DFT results

At the PBEsol level, tetragonal GaNaS$_{2}$ in No. 122 shows a mass density of 2.903 g/cc, an avg. NN distance r$_{NN}$ of 2.398 angstrom, a lattice parameter a of 6.334 angstrom, a c of 8.946 angstrom and a Ga-site bond length averaged over the 6 nearest neighbours of 2.809 angstrom.

According to AM05, trigonal S$_{4}$Se$_{2}$TiZr$_{2}$ in No. 164 (remark: doubtful: it includes the strain energy of another functional's geometry) has an enthalpy of formation of -1.40 eV/atom.

At the PBE level, orthorhombic Co$_{3}$Fe$_{2}$Pt$_{3}$ in No. 65 (external pressure of 20 GPa) shows an atomic volume of 12.2 Å^3/atom.

At the PBE level, monoclinic GaInN$_{2}$ in No. 8 (+1.5% [100] uniaxial strain) (remark: doubtful: the gap is so narrow that the bands may be inverted) shows an effective mass of electrons of 0.05 m0.

At the PBE level, tetragonal FeMnNi$_{3}$Pt$_{3}$ in No. 115 (+3% (001) biaxial strain) shows a lattice parameter a of 3.861 angstrom, a c of 7.303 angstrom, a mass density of 13.30 g/cc, an avg. NN distance r$_{NN}$ of 2.618 angstrom, a d$_{min}$(Mn–first shell) of 2.729 angstrom and a longest Mn bond length in the first coordination shell of 2.739 angstrom.

Measurements on CsI (Pm-3m) at ambient pressure find a melting point of 899 K (ice calorimetry). According to r2SCAN, CsCl-type cesium iodide in No. 221 (external pressure of 3 GPa) has a melting point of 1775 K.

According to MACE-MPA-0 (machine-learned potential), trigonal Ir$_{2}$RuSi$_{6}$ in No. 164 has a K$_{0}$ of 181 GPa.

At the PET-MAD-S 1.6 (machine-learned potential) level, hexagonal strontium digallide in No. 191 (-4.5% [1$\bar{1}$00] uniaxial strain) shows an elastic strain energy of 17.56 meV per atom and an applied uniaxial stress (σ > 0 for tension) of -4.998 GPa.

Experiment gives TiSi (Pnma) a density of 4.21 g/cm³ (X-ray). At the PBE level, orthorhombic titanium monosilicide in No. 65 shows a lattice parameter a of 3.657 angstrom, a b of 4.181 angstrom, a c of 3.811 angstrom, a mass density of 4.329 g/cc and an avg. NN distance r$_{NN}$ of 2.641 angstrom.

According to PBEsol, beta-Y2Si2O7 in C2/m (+3% uniaxial strain along [001]) has a direction-averaged hole mass m$_{h}$ (harmonic mean) of 2.943 m0, an elastic strain energy of 4.202 meV per atom and an applied uniaxial stress (σ > 0 for tension) of 3.691 GPa.

At the r2SCAN+rVV10 level, hexagonal BN$_{2}$Sb in No. 187 shows an electronic density of states near the Fermi level (within about 0.2 eV) of 0.463 states/eV per atom and an average band velocity magnitude at E$_{F}$ of 5.610 10⁵ m/s.

In the lab, unstrained MnSi (B20, P213) shows an ordered moment of 0.4 μB (for Mn, approximate, helical ordered state). At the LDA level, FeSi-type manganese monosilicide (+3% (111) biaxial strain) shows an electronic density of states near the Fermi level (within about 0.2 eV) of 0.891 states/eV per atom, a spin polarization around the Fermi energy of -3.72 % and a max. atomic spin moment m$_{s}$ of 1.621 Bohr magnetons.